DFT results

When Ti<sub>3</sub>SbO<sub>2</sub> (space group P-3m1) (at 9 GPa) is calculated with optB88-vdW, the calculated electronic band gap is 0.0 eV.

We ran HSE06+BSE on Sc<sub>3</sub>O<sub>4</sub>Br (space group P4/mmm) and found that its 589 nm refractive index with excitonic contributions included is 2.227.